First-principles data

According to r²SCAN, an O atom (bonded to 2 In and 2 Zn; 3.76 Å from the defect) at interstitial H (charge +1; as a hydroxyl; nearest metals In at 2.6 Å, In at 2.6 Å, Ga at 2.8 Å, Zn at 3.4 Å and In at 3.5 Å) in amorphous InGaZnO4 of low density (4.75 g/cm³) (remark: such values missed their lab check; a learned potential made the glass) has a quadrupole coupling C_Q of ¹⁷O of 2.54 MHz and a field-gradient asymmetry η of 0.83.